First-principles data

Within r²SCAN+rVV10, Ta2CSeS in P3m1 is found to have an E_exf per unit area of 26.0 meV/Å^2, an E_exfol/atom of 49 meV/atom, a monolayer DOS at EF of 0.20 per eV per atom, a work function difference ΔΦ between the two faces of the monolayer of 0.59 eV and a monolayer thickness between outermost atomic centers of 5.72 Å.
Sn₂As₂Se₅ in P-3m1 was studied in r²SCAN+rVV10, where its E_exf per unit area equals 20.5 meV/Å^2, its E_exfol/atom equals 31 meV/atom and its ionisation energy of the monolayer equals 5.04 eV.
Within r²SCAN+rVV10, ordered Cd₀.₇₅Zn₀.₂₅Br₂ in R-3m is found to have an E_exf per unit area of 12.5 meV/Å^2, an E_exfol/atom of 55 meV/atom, an ionisation energy of the monolayer of 7.52 eV, an E_vac − E_CBM (monolayer) of 3.51 eV and a monolayer thickness between outermost atomic centers of 3.18 Å.
Within r²SCAN+rVV10, ZrCu₂Se₃ in P2₁/m is found to have an E_exf per unit area of 18.4 meV/Å^2, an E_exfol/atom of 64 meV/atom, an ionisation energy of the monolayer of 5.06 eV and an E_vac − E_CBM (monolayer) of 4.51 eV.
PtMn₃S₈ in R-3m was studied in r²SCAN+rVV10, where its E_exf per unit area equals 19.0 meV/Å^2, its E_exfol/atom equals 63 meV/atom and its interlayer binding energy for an energetically more favourable stacking equals 19.6 meV/Å^2.
Within r²SCAN+rVV10, InTiS2 in P3m1 is found to have an E_exf per unit area of 43.0 meV/Å^2, an E_exfol/atom of 106 meV/atom, an interlayer binding energy for an energetically more favourable stacking of 48.8 meV/Å^2, a monolayer DOS at EF of 0.46 per eV per atom and a work function difference ΔΦ between the two faces of the monolayer of 1.95 eV.
Within r²SCAN+U+rVV10, NiTeO₄ in P2/m is found to have an E_exf per unit area of 22.0 meV/Å^2, an E_exfol/atom of 59 meV/atom, an ionisation energy of the monolayer of 7.74 eV and an E_vac − E_CBM (monolayer) of 5.68 eV.
SbAtBr₂ in C2/m was studied in r²SCAN+rVV10, where its E_exf per unit area equals 12.3 meV/Å^2, its E_exfol/atom equals 69 meV/atom and its ionisation energy of the monolayer equals 6.32 eV.
Sb₃O₄F in Cc was studied in r²SCAN+rVV10, where its E_exf per unit area equals 26.3 meV/Å^2, its E_exfol/atom equals 45 meV/atom, its exfoliation energy without layer relaxation equals 41.1 meV/Å^2 and its interlayer binding energy for an energetically more favourable stacking equals 34.0 meV/Å^2.
Within r²SCAN+U+rVV10, MnCo₅MgO₁₂ in P1 is found to have an E_exf per unit area of 25.2 meV/Å^2, an E_exfol/atom of 27 meV/atom, a work function difference ΔΦ between the two faces of the monolayer of 0.09 eV, a monolayer thickness between outermost atomic centers of 6.75 Å and a relaxation strain of the exfoliated layer of 0.0 %.
RhGaO₃ in Cmc2₁ was studied in r²SCAN+rVV10, where its E_exf per unit area equals 48.2 meV/Å^2, its E_exfol/atom equals 75 meV/atom, its exfoliation energy without layer relaxation equals 59.9 meV/Å^2 and its ionisation energy of the monolayer equals 5.80 eV.
Within r²SCAN+rVV10, Bi₂Ge₃Te₆ in R-3m is found to have an E_exf per unit area of 19.5 meV/Å^2, an E_exfol/atom of 28 meV/atom, an ionisation energy of the monolayer of 5.02 eV and an E_vac − E_CBM (monolayer) of 4.18 eV.
CuMnP2S6 in C2 was studied in r²SCAN+rVV10, where its E_exf per unit area equals 16.8 meV/Å^2, its E_exfol/atom equals 51 meV/atom, its ionisation energy of the monolayer equals 5.97 eV and its E_vac − E_CBM (monolayer) equals 5.66 eV.
Within r²SCAN+rVV10, RhCa₃ in Cmcm is found to have an E_exf per unit area of 58.3 meV/Å^2, an E_exfol/atom of 276 meV/atom, a monolayer DOS at EF of 0.54 per eV per atom, a work function W of the 2D sheet of 2.78 eV and a monolayer thickness between outermost atomic centers of 4.07 Å.
Within r²SCAN+rVV10, MnSeS in R3m is found to have an E_exf per unit area of 20.0 meV/Å^2, an E_exfol/atom of 68 meV/atom, an interlayer binding energy for an energetically more favourable stacking of 20.2 meV/Å^2 and a work function difference ΔΦ between the two faces of the monolayer of 0.58 eV.
Within r²SCAN+U+rVV10, Au₂CoF₈ in C2/m is found to have an E_exf per unit area of 37.8 meV/Å^2, an E_exfol/atom of 98 meV/atom, a monolayer DOS at EF of 0.14 per eV per atom, a work function W of the 2D sheet of 7.51 eV and a single-layer total magnetization of 3.77 μB per formula unit.